First-principles data

Task: estimate the vdW-DF-cx result for ordered Sr0.5Ba0.5HfO3 [#123].
Answer: volume 14.2 Å^3/atom

Q: What does PBEsol give for CrMoC [#119]?
A: The ΔHf is -0.02 eV/atom.